Crystal  Space group  Theory  Remark  Result
Eu2GeB2O8  Pbcn  DFT (r2SCAN)  -  electron effective mass for density of states calculations 6.4 m_e; effective density of states in the conduction band at 300 K 4e+20 cm⁻³; gap to the next-higher conduction band in the same spin channel 0.00 eV; energy of the opposite-spin conduction band minimum above the CBM 3.86 eV; hole effective mass m<sub>p</sub>* 4.0 m_e; effective hole mass for density of states calculations 2.2 m_e
Tl<sub>2</sub>Ge<sub>2</sub>S<sub>5</sub>  C2/c, #15  r2SCAN+rVV10 shifted to the HSE06 gap  -  n<sub>∞</sub> 2.49; electronic part of the relative permittivity (ε<sub>el</sub>) 6.21; optical constant n at 589 nm 2.67; birefringence in the long-wavelength limit 0.023; birefringence at 589 nm 0.036; constringence 10
VCrMn2  P4/mmm  DFT (r2SCAN)  -  volume-normalised absorption cross-section of a small spherical particle in water over 400–700 nm 12 μm²/μm³; volume-normalised absorption cross-section of a small spherical particle in water over 700–1350 nm 6.7 μm²/μm³
Cs2TaCl6  Fm-3m  r2SCAN+rVV10  -  K<sub>0</sub> 16 GPa
LiNbO3-type magnesium titanium trioxide  R3c, #161  DFT (r2SCAN)  -  electron effective mass for density of states calculations 12 m_e; effective density of states in the conduction band at 300 K 1e+21 cm⁻³; energy separation to the next conduction band 0.00 eV; hole effective mass m<sub>p</sub>* 2.4 m_e; effective hole mass for density of states calculations 5.6 m_e; N<sub>v</sub> at 300 K 3.3e+20 cm⁻³
Ca<sub>3</sub>Ag<sub>2</sub>Zn  Cmmm, #65  DFT (r2SCAN)  -  imaginary part of the interband dielectric function at 3 eV 5.2; imaginary part of the interband dielectric function at 5 eV 3.2
SrVO2(SeO3)F  Pbca  r2SCAN shifted to the HSE06 gap  -  refractive index at 589 nm for light polarized along a 1.94; refractive index n along [010] at λ = 589 nm 2.09; c-axis refractive index at 589 nm 1.89
CoIrZnGe  F-43m  DFT (r2SCAN)  -  largest sphere-integrated spin magnetisation 1.30 μ_B
Ac<sub>2</sub>CoRhO<sub>6</sub>  P2<sub>1</sub>/c, #14  r2SCAN+U  -  Co 3d orbital occupancy per atom 7.1; E<sub>F</sub>-referenced center of mass of the occupied Co 3d partial DOS -3.37 eV; Rh 4d orbital occupancy per atom 7.0; E<sub>F</sub>-referenced center of mass of the occupied Rh 4d partial DOS -3.29 eV; Ac 6d orbital occupancy per atom 1.1; E<sub>F</sub>-referenced center of mass of the occupied Ac 6d partial DOS -3.75 eV
tricopper silicide  Fm-3m, #225  DFT (r2SCAN)  -  elastic tensor component C<sub>11</sub> 161 GPa; elastic tensor component C<sub>12</sub> 163 GPa; elastic tensor component C<sub>44</sub> 102 GPa
BaAuIn<sub>2</sub>Sn  I4mm, #107  DFT (r2SCAN)  -  imaginary part of the interband dielectric function at 0.5 eV 40; imaginary part of the interband dielectric function at 0.75 eV 16; imaginary part of the interband dielectric function at 1 eV 11; imaginary part of the interband dielectric function at 1.25 eV 21; imaginary part of the interband dielectric function at 1.5 eV 25; imaginary part of the interband dielectric function at 2 eV 24
BaCaLa2Te4  P2/m  r2SCAN+rVV10  -  real relative permittivity (n² − k²) at 633 nm 3.0; optical dielectric constant (imaginary part, 633 nm) 1.8
W<sub>2</sub>Ni<sub>3</sub>Si  Amm2, #38  DFT (r2SCAN)  -  net magnetic moment μ 0.1 Bohr magnetons per atom
TaW3  Cmcm  DFT (r2SCAN)  -  volume-normalised absorption cross-section of a small spherical particle in water over 400–700 nm 12 μm²/μm³; volume-normalised absorption cross-section of a small spherical particle in water over 700–1350 nm 4.3 μm²/μm³
BaRh<sub>2</sub>Si<sub>2</sub>  P2<sub>1</sub>/c, #14  DFT (r2SCAN)  -  barium electric field gradient (V<sub>zz</sub>) -7.41 ×10²¹ V/m²; EFG asymmetry parameter η at the Ba site 0.80; magnitude of the Ba quadrupole coupling constant 42.3 MHz; highest ν<sub>NQR</sub>(Ba) 23.3 MHz
C<sub>11</sub>H<sub>9</sub>ClN<sub>4</sub>OS<sub>2</sub>  P-1, #2  r2SCAN+rVV10  -  mean atomic volume 11 Å3/atom
BaCaNi<sub>4</sub>Si<sub>2</sub>  P-6m2, #187  DFT (r2SCAN)  -  bulk resistivity times mean free path along the axis where the product is largest 238 ×10⁻¹⁶ Ω m²
Rb8O3F2  C2/m  r2SCAN+rVV10 shifted to the HSE06 gap  -  n(589 nm) at 47° from c 1.82; refractive index at 589 nm in a direction 27° from the a axis 1.89; refractive index n along [010] at λ = 589 nm 2.00
Ca<sub>8</sub>Fe<sub>5</sub>Al<sub>3</sub>O<sub>20</sub>  P1, #1  r2SCAN+U  -  mean atomic volume 12 Å3/atom
PbCu<sub>2</sub>(SeO<sub>3</sub>)<sub>2</sub>Br<sub>2</sub>  Cmcm, #63  DFT (r2SCAN)  -  Se–O nearest-neighbor distance 1.71 Å; Cu–O nearest-neighbor distance 1.93 Å; Pb–O nearest-neighbor distance 2.77 Å; Pb–Br nearest-neighbor distance 3.04 Å
BaZnSi  P63/mmc  DFT (r2SCAN)  -  volume-normalised absorption cross-section of a small spherical particle in water over 400–700 nm 13 μm²/μm³; volume-normalised absorption cross-section of a small spherical particle in water over 700–1350 nm 4.9 μm²/μm³
CdMn<sub>2</sub>SnCl<sub>8</sub>  P2/m, #10  hybrid DFT (HSE06)  -  magnitude of the largest Mn magnetic moment within atomic spheres 4.51 μ_B
Ba2HfTiO6  Fm-3m  DFT (r2SCAN)  -  m<sub>e</sub>* 0.82 m_e
Ca<sub>8</sub>Ir<sub>2</sub>Ga  C2/m, #12  DFT (r2SCAN)  elastically unstable  elastic tensor component C<sub>46</sub> -4.2 GPa